tetragonal Nb2Ti2CN3 [I4/mmm, tetragonal] | PBE (remark: doubtful: it includes the strain energy of another functional's geometry) | enthalpy of mixing ΔH_mix from the P4/mmm end members TiNbN2 and TiNbC2: -14.97 meV per atom